Simulation summary

monoclinic lanthanum copper phosphide (La2Cu2P3) (C2/m)
functional: r2SCAN
P–P nearest-neighbor distance: 2.24 Å
nearest-neighbour Cu–P distance: 2.36 Å
nearest-neighbour La–P distance: 2.91 Å

Ac2H5 (I41/amd)
functional: r2SCAN
nearest-neighbour Ac–H distance: 2.51 Å
H–H nearest-neighbor distance: 2.59 Å

CaPtBi2 (P4/nmm)
functional: r²SCAN+rVV10
nearest-neighbour Pt–Bi distance: 2.80 Å
nearest-neighbour Ca–Pt distance: 3.19 Å
Bi–Bi nearest-neighbor distance: 3.30 Å

tetragonal intermetallic Sc4CoAu3 (P4/mmm)
functional: r2SCAN
nearest-neighbour Sc–Co distance: 2.79 Å
nearest-neighbour Sc–Au distance: 2.92 Å

Eu2RhH7 (C2/c)
functional: r2SCAN
nearest-neighbour Rh–H distance: 1.65 Å
nearest-neighbour Eu–H distance: 2.38 Å

orthorhombic niobium gallium silicide (Nb12Ga3Si) (Pmmm)
functional: r2SCAN
Nb–Nb nearest-neighbor distance: 2.51 Å
nearest-neighbour Nb–Si distance: 2.83 Å
nearest-neighbour Nb–Ga distance: 2.87 Å

orthorhombic palladium copper arsenide (Pd3Cu2As) (Cmmm)
functional: r2SCAN
nearest-neighbour Pd–As distance: 2.53 Å
nearest-neighbour Pd–Cu distance: 2.61 Å

orthorhombic scandium ruthenium germanide (ScRuGe2) (Pbam)
functional: r2SCAN
nearest-neighbour Ru–Ge distance: 2.43 Å
Ge–Ge nearest-neighbor distance: 2.49 Å
nearest-neighbour Sc–Ge distance: 2.71 Å

Rb2PbNiCl6 (Fm-3m)
functional: r²SCAN+U+rVV10
nearest-neighbour Ni–Cl distance: 2.40 Å
nearest-neighbour Pb–Cl distance: 2.80 Å
nearest-neighbour Rb–Cl distance: 3.68 Å

tetragonal palladium tin germanide (Pd5SnGe) (P4/mmm)
functional: r2SCAN
nearest-neighbour Pd–Ge distance: 2.50 Å
nearest-neighbour Pd–Sn distance: 2.84 Å

monoclinic cerium neodymium bromide (CeNdBr5) (P21/m)
functional: r²SCAN+rVV10
nearest-neighbour Nd–Br distance: 2.96 Å
nearest-neighbour Ce–Br distance: 3.02 Å

LaPdAuZn (R3m)
functional: r2SCAN
nearest-neighbour Pd–Zn distance: 2.63 Å
nearest-neighbour Au–Zn distance: 2.71 Å
nearest-neighbour La–Au distance: 3.14 Å